Within r2SCAN, calcium tungsten indium arsenide (Ca₃WInAs₅) [No. 8] is found to have an average volume per atom of 25 A^3/atom.
AlPO4 [P2] was studied in r2SCAN, where its heat of formation equals -2.7 eV per atom. Measurements on AlPO4 (phase not stated) find a formation enthalpy of -1733.8 kJ/mol (single crystal, 298 K).
Within HSE06 fit to orders, cobalt vanadium oxide (Co₂V₂O₇) [No. 43] (transition: Néel) is found to have a Curie-Weiss temperature from HSE06 energy mapping of 23 K.
Within r2SCAN, Y3WN5 [P63mc] is found to have a computed smallest valence-to-conduction band separation at the same k-point of 1.80 eV.
Within r2SCANh, nickel chromium telluride (Ni₂Cr₃Te₆) [No. 162] (remark: the magnetic order is undecided) is found to have a total magnetic moment per atom of 0.0 μB/atom.
The (1 0 0) facet of manganese niobium oxide (Mn₂Nb₅O₄) [No. 139] (nonmagnetic calculation) was studied in r2SCAN, where its work function φ equals 3.7 eV.
Ti₄ON₄ [No. 8] was studied in r2SCAN, where its average volume per atom equals 10 A^3/atom.
intermetallic Ni₂Cu₃ [No. 164] was studied in r2SCAN, where its heat of formation equals 0.0 eV per atom.